Computed values

With TM, we obtain for a neutral Cu vacancy (4-fold site) in Sr2AgCu3Sb4 in P-4m2 (30-atom cell, from the pure elements) (remark: doubtful: it includes the strain energy of another functional's geometry) a formation energy of 0.39 eV.

With r²SCAN+D3(BJ), we obtain for a neutral O interstitial in In6AlP5Sb2 in P1 (28-atom cell, from the pure elements) a formation energy of -2.71 eV.

With N12, we obtain for a neutral zinc antisite on the magnesium site (Zn_Mg) in monoclinic MgZn4 in C2/m, No. 12 (30-atom cell, Zn-rich) (remark: doubtful: it includes the strain energy of another functional's geometry) a formation energy of 0.20 eV.

Calculations on the neutral oxygen vacancy (V_O) in rhombohedral potassium niobium oxide (35-atom cell, from the pure elements) with revTPSS (remark: doubtful: it includes the strain energy of another functional's geometry) yield a formation energy of 4.69 eV.

With optB88-vdW, we obtain for a neutral sodium antisite on the calcium site (Na_Ca) in hexagonal NaCaLuH6 in P-6, No. 174 (54-atom cell, from the pure elements) (remark: doubtful: it includes the strain energy of another functional's geometry) a formation energy of 3.73 eV.

Calculations on the neutral zinc vacancy (V_Zn) (site 3 of 4) in monoclinic CaMg3Zn8 in Cm, No. 8 (36-atom cell, from the pure elements) with HSE06 (remark: doubtful: it includes the strain energy of another functional's geometry) yield a formation energy of 0.57 eV.

With LDA, we obtain for a neutral As-on-P antisite in Al2PAs in R-3m (32-atom cell, from the pure elements) a formation energy of 0.30 eV.

Calculations on the neutral zirconium vacancy (V_Zr) in triclinic ZrBr2I2 in P-1, No. 2 (30-atom cell, from the pure elements) with vdW-DF2 (remark: doubtful: it includes the strain energy of another functional's geometry) yield a formation energy of 7.38 eV.

With PBEsol, we obtain for the neutral zinc vacancy (V_Zn) in orthorhombic Mg3ZnO4 in Imm2, No. 44 (32-atom cell, from the pure elements) a formation energy of 5.35 eV.

Calculations on the neutral tellurium vacancy (V_Te) (site 3 of 3) in orthorhombic Pb5CdSe3Te3 in Pmm2, No. 25 (24-atom cell, from the pure elements) with HSE06 (remark: doubtful: it includes the strain energy of another functional's geometry) yield a formation energy of 2.37 eV.

With r²SCAN, we obtain for a neutral rhodium antisite on the gallium site (Rh_Ga) in tetragonal RhPdGa in I4mm, No. 107 (27-atom cell, from the pure elements) a formation energy of 2.20 eV.

Calculations on a neutral C vacancy (site 1 of 4) in Hf2Ti6C5 in Cm (26-atom cell, from the pure elements) with SG4 (remark: doubtful: it includes the strain energy of another functional's geometry) yield a formation energy of 3.02 eV.

With PET-OMat-S (machine-learned potential), we obtain for a neutral Cu vacancy (next to 3 Ca, 3 Cu and 4 Ga) in Ca3Cu8Ga3 in P-1 (28-atom cell, from the pure elements) a formation energy of 0.64 eV.

Calculations on the neutral germanium vacancy (V_Ge) in orthorhombic Ba4GeP in Fddd, No. 70 (24-atom cell, from the pure elements) with PBEsol yield a formation energy of 2.11 eV.

With r²SCAN, we obtain for a neutral interstitial copper atom (Cu_i) in triclinic Pb4Sn2Se3Te3 in P1, No. 1 (24-atom cell, from the pure elements) a formation energy of 1.26 eV.

With BEEF-vdW, we obtain for the neutral ruthenium vacancy (V_Ru) (site 2 of 7) in monoclinic Ti3Ta2Nb2Ru7 in Pm, No. 6 (28-atom cell, from the pure elements) (remark: doubtful: it includes the strain energy of another functional's geometry) a formation energy of 1.98 eV.

With HSE06, we obtain for the neutral iridium vacancy (Vac_Ir) (site 1 of 2) in hexagonal VMoIr6 in P-6m2, No. 187 (24-atom cell, from the pure elements) (remark: doubtful: it includes the strain energy of another functional's geometry) a formation energy of 3.15 eV.

Calculations on a neutral yttrium antisite on the lutetium site (Y_Lu) in monoclinic La2YLuO6 in P2_1/c, No. 14 (40-atom cell, from the pure elements) with PBEsol yield a formation energy of 0.04 eV.

Calculations on the neutral indium vacancy (V_In) (site 1 of 3) in monoclinic SrPd6In6 in C2/m, No. 12 (26-atom cell, from the pure elements) with r²SCAN yield a formation energy of 0.25 eV.

With BEEF-vdW, we obtain for the neutral oxygen vacancy (Vac_O) (3-fold site) in orthorhombic bismuth orthovanadate in Pnna, No. 52 (48-atom cell, from the pure elements) (remark: doubtful: it includes the strain energy of another functional's geometry) a formation energy of 3.43 eV.

Calculations on the neutral tungsten vacancy (V_W) in orthorhombic WSi5C6 in Pmm2, No. 25 (48-atom cell, from the pure elements) with r²SCAN yield a formation energy of 1.76 eV.

With MACE-MPA-0 (machine-learned potential), we obtain for the neutral nitrogen vacancy (V_N) in rhombohedral Hf2CN in R3m, No. 160 (28-atom cell, from the pure elements) a formation energy of 3.88 eV.

With r²SCAN, we obtain for a neutral barium interstitial (Ba_i) in monoclinic Ba5SnS6 in C2/m, No. 12 (36-atom cell, from the pure elements) a formation energy of -0.58 eV.

Calculations on the neutral tantalum vacancy (V_Ta) in cubic TaNb6In in Pm-3, No. 200 (32-atom cell, from the pure elements) with SOGGA (remark: doubtful: it includes the strain energy of another functional's geometry) yield a formation energy of 3.91 eV.